Computed values

| formula | symmetry | system | method | frequency at which the normalised accumulated lattice thermal conductivity for 100 nm crystallites reaches 50% [cm^-1] | frequency at which the normalised accumulated lattice thermal conductivity for 100 nm crystallites reaches 90% [cm^-1] |
|---|---|---|---|---|---|
| brannerite-type MnV2O6 | C2/m | calculated at 300 K | r2SCAN+U | 128 | 576 |